Calculated properties

Q: What does LAK on r2SCAN geometries give for the nearest metal to an H on metal at an O vacancy holding two H (charge 0) in amorphous form of InGaZnO4 (remark: such values missed their lab check; a learned potential made the glass; some sites include a lasting rearrangement of the glass)?
A: The ⁷¹Ga QCC magnitude (C_Q), avg. of 7 sites where the metal is Ga is 14.5 MHz, the smallest magnitude of the ⁷¹Ga quadrupole coupling constant C_Q over 7 sites where the metal is Ga is 7.7 MHz, the absolute ⁷¹Ga C_Q (highest of 7 sites where that metal is Ga) is 25.8 MHz and the std. dev. (1σ) of abs(C_Q) for ⁷¹Ga over 7 sites where the atom is Ga is 6.7 MHz.

Task: estimate the LAK on r2SCAN geometries result for the nearest metal to an H on metal at an O vacancy holding one H (charge +1) in amorphous In-Ga oxide (In:Ga = 1:5) (remark: such values missed their lab check; a learned potential made the glass; some sites include a lasting rearrangement of the glass).
Answer: ⁷¹Ga QCC magnitude (C_Q), avg. of 6 sites where the metal is Ga 20.1 MHz, smallest magnitude of the ⁷¹Ga quadrupole coupling constant C_Q over 6 sites where the metal is Ga 9.5 MHz, absolute ⁷¹Ga C_Q (highest of 6 sites where that metal is Ga) 36.3 MHz, std. dev. (1σ) of abs(C_Q) for ⁷¹Ga over 6 sites where the atom is Ga 9.0 MHz, size of the quadrupole coupling C_Q of ⁷¹Ga (mean over the 3 sites where it's bonded to 3 O and 1 H) 25.8 MHz and size of the quadrupole coupling C_Q of ⁷¹Ga (mean over the 3 sites where it's bonded to 4 O and 1 H) 14.4 MHz

Q: What does r2SCAN give for a metal with a share of the trapped electrons at an O vacancy holding one H (charge -1; with two electrons trapped on metals) in amorphous In-Ga oxide (In:Ga = 1:1) (remark: such values missed their lab check; a learned potential made the glass; some sites may ionize in a larger cell; most sites are probably less stable than at charge +1)?
A: The ⁷¹Ga QCC magnitude (C_Q), avg. of 4 sites where the metal is Ga is 27.3 MHz, the smallest magnitude of the ⁷¹Ga quadrupole coupling constant C_Q over 4 sites where the metal is Ga is 12.2 MHz, the absolute ⁷¹Ga C_Q (highest of 4 sites where that metal is Ga) is 52.8 MHz and the std. dev. (1σ) of abs(C_Q) for ⁷¹Ga over 4 sites where the atom is Ga is 18.0 MHz.

Q: What does HSE06 on r2SCAN geometries give for the nearest metal to an H on metal at an O vacancy holding one H (charge +1) in amorphous Ga2O3 (remark: such values missed their lab check; a learned potential made the glass; some sites include a lasting rearrangement of the glass)?
A: The ⁷¹Ga QCC magnitude (C_Q), avg. of 12 sites where the metal is Ga is 20.3 MHz, the smallest magnitude of the ⁷¹Ga quadrupole coupling constant C_Q over 12 sites where the metal is Ga is 7.1 MHz, the absolute ⁷¹Ga C_Q (highest of 12 sites where that metal is Ga) is 31.2 MHz, the std. dev. (1σ) of abs(C_Q) for ⁷¹Ga over 12 sites where the atom is Ga is 7.3 MHz, the size of the quadrupole coupling C_Q of ⁷¹Ga (mean over the 5 sites where it's bonded to 3 O and 1 H) is 21.8 MHz and the size of the quadrupole coupling C_Q of ⁷¹Ga (mean over the 7 sites where it's bonded to 4 O and 1 H) is 19.2 MHz.

Task: estimate the r2SCAN result for the metal atom (of those within 4 Å) whose 1s level changes most at an O vacancy (charge +2) in amorphous phase of In-Ga-Zn-O with 1:4:1 cation stoichiometry (remark: such values missed their lab check; a learned potential made the glass; some sites include a lasting rearrangement of the glass).
Answer: ⁷¹Ga QCC magnitude (C_Q), avg. of 6 sites where the metal is Ga 24.2 MHz, smallest magnitude of the ⁷¹Ga quadrupole coupling constant C_Q over 6 sites where the metal is Ga 8.9 MHz, absolute ⁷¹Ga C_Q (highest of 6 sites where that metal is Ga) 52.0 MHz and std. dev. (1σ) of abs(C_Q) for ⁷¹Ga over 6 sites where the atom is Ga 15.2 MHz